Calculated properties

According to PBEsol, SnAuAg (space group F-43m) has a bulk modulus K of 90 GPa.
According to MACE-MPA-0 (machine-learned potential), BaLaNO (space group R3m) (remark: doubtful: the cell is unstable against strain in DFT) has a bulk modulus K of 85 GPa.
According to PET-OMAD-S (machine-learned potential), MoW4Ta3 (space group P4/mmm) has a bulk modulus K of 244 GPa.
At the PET-OMAD-S (machine-learned potential) level, Cd4SeTeS2 (space group Amm2) shows a bulk modulus K of 52 GPa.